DFT results

Formula; Space group; Case; Theory; Remark; Result
HNMe2 adsorbed on amorphous SiO2 with 2.1 OSiMe3 and 2.1 OH per nm²; -; coverage 0.69 per nm², intact; r²SCAN+rVV10; "not checked against measurements; distant slab atoms move, so it may depend on the cell's size; one small patch, and a learned potential made the glass; the surface is metastable, as it has a lower form"; ΔE_ads (negative means binding) -0.90 eV
cubic Y2O3; #206; F at the O position (F_O), charge 0, spin 1/2, about C1 symmetry, nucleus: O with 4 Y at 2.21 to 2.29 Å, 2.21 Å from the atom with the most spin; PBEsol on HSE06 geometries; this charge is never the stable one; "isotropic hyperfine parameter a for ¹⁷O -11.2 MHz; ¹⁷O axial hyperfine parameter b with A∥ = a + 2b -3.05 MHz; oxygen-17 quadrupole coupling constant (QCC) 0.77 MHz; Voronoi spin population of the atom 0.054 electrons"
reactant complex for MoOF4(g) + SiH(OSiH3)3(g) → MoO(Si(OSiH3)3)F3(g) + HF(g); -; "singlet; second reactant: a molecular model of a hydride; surface modeled: silica"; ωB97X-D3(BJ); -; "entropy minus the summed entropies of the isolated reactants, all at 1 bar and 298 K -176.4 J/(mol K); internuclear distance R(Mo–O) of the additional bond between the two reactant fragments 2.40 angstrom; order of the additional molybdenum-oxygen bond between the two reacting species from Mayer analysis 0.22; overall charge on the first reactant's atoms by Hirshfeld (stockholder) partitioning -0.03 e"
HCl adsorbed on bare NiO(100); -; coverage 0.73 per nm², reacted: split into Cl (on Ni) and H (on O), 1 Cl-H bond opened; RPBE-D3//r²SCAN+rVV10; "not checked against measurements; no Hubbard U"; reactive adsorption energy from the gas (negative if exothermic) -1.15 eV
5-layer stack of WSe2 in AbA BcB CaC AbA CaC stacking; -; stacking written from the bottom layer up, anion sites capitalized; LDA; not checked against measurements; "change in average atomic-site electrostatic potential from layer 1 to layer 2 (numbered from the bottom up) -52.2 mV; change in average atomic-site electrostatic potential from layer 2 to layer 3 (numbered from the bottom up) -65.9 mV; change in average atomic-site electrostatic potential from layer 3 to layer 4 (numbered from the bottom up) -62.8 mV; change in average atomic-site electrostatic potential from layer 4 to layer 5 (numbered from the bottom up) 49.5 mV"
CH4 on the Ge(100)-(2×1):Cl surface, one Cl on every dimer atom; -; not dissociated, surface concentration 0.78E14 cm-2; HSE06-D3//r²SCAN+rVV10; not checked against measurements; ΔE_ads (negative means binding) -0.12 eV
Sc-doped polar orthorhombic HfO2 (Pca2₁) with Sc on 18.8% of cation sites and charge-compensating vacancies on 4.69% of O sites; -; mechanically free, single Hf26Sc6O61 SQS, monodomain, long axis as 1, polarization as 3, sign of P taken from the fluorite reference; LDA; "not checked against measurements; the polar phase is strongly distorted; a more distorted form of the stress-free polar phase is lower"; "piezoelectric modulus d31 25.4 pm/V; piezoelectric modulus d32 -6.1 pm/V; piezoelectric modulus d15 4.5 pm/V; piezoelectric modulus d24 18.7 pm/V"
low-density amorphous InGaZnO4 (5.53 g/cm³); -; "Ga atom (bonded to 4 O; 3.61 Å from the defect) at an O vacancy (charge +2; the missing O was bonded to 1 Ga and 3 Zn; nearest metals Ga at 2.3 Å, Zn at 2.6 Å, Zn at 3.1 Å, Zn at 3.5 Å and Ga at 3.6 Å)"; r²SCAN; "not checked against measurements; a learned potential made the glass; without the cell's charged background, about 0.2 eV higher per unit of positive charge; with the core hole its sign may differ"; "Ga 1s BE shift (initial state only) vs. mean Ga BE of the defect-free film 0.44 eV; initial-state contribution to the Ga 1s binding energy shift, referenced to the same atom with no defect present 0.44 eV"
an isolated pair of neutral N and Y atoms; -; lowest electronic state found, positive if the Y end is positive; scalar-relativistic r²SCAN; -; "dipole moment at R = 0.45 Å 0.47 D; dipole moment at R = 0.5 Å 0.39 D; dipole moment at R = 0.6 Å 0.03 D; dipole moment at R = 0.7 Å 0.06 D; dipole moment at R = 0.8 Å 0.96 D; dipole moment at R = 0.9 Å 1.91 D"
reaction Ti(N(CH3)2)2(NH2)* → Ti(N(CH3)2)(NH2)* + N(CH3)2* on N/Ti-terminated TiN(100); -; -; harmonic transition-state theory on r²SCAN+rVV10//rev-vdW-DF2; the same calculation in rev-vdW-DF2 missed its lab check on barriers; "base-10 logarithm of the forward reaction rate constant in s⁻¹ at 200 °C -2.7; base-10 logarithm of the forward reaction rate constant in s⁻¹ at 300 °C -0.1; base-10 logarithm of the forward reaction rate constant in s⁻¹ at 400 °C 1.8; log10(k_rev/s⁻¹) at 300 °C, per site at unit coverages 5.7"
transition state in the aqueous cleavage of the Ge-H bond of GeH(GeH3)2-H (a cluster model of germanium) by HF; -; "1 further explicit water, etchant at 1 mol/L, direct path with no adduct; at this point: Ge-F forms, Ge-H breaks and H transfer"; B3LYP-D4/C-PCM; -; "interatomic distance r(Ge-H) for the bond to the departing group 2.153 angstrom; modulus of the imaginary frequency ωi 394 cm⁻¹"
amorphous In-Ga-Zn oxide (In:Ga:Zn = 1:1:4); -; "Zn atom (bonded to 4 O; 3.56 Å from the defect) at an O vacancy holding one H (charge -1; as H on metal; the missing O was bonded to 1 Ga and 2 Zn; nearest metals Zn at 1.6 Å, Zn at 1.7 Å, Zn at 2.1 Å, Zn at 2.2 Å and Zn at 3.3 Å)"; r²SCAN; "such values missed their lab check; a learned potential made the glass; it may ionize in a larger cell; metals trap two of the electrons, and in HSE06 such forms are almost never as stable as charge +1; includes a lasting rearrangement of the glass"; "⁶⁷Zn quadrupole coupling constant (C_Q) 13.9 MHz; η (EFG) 0.73"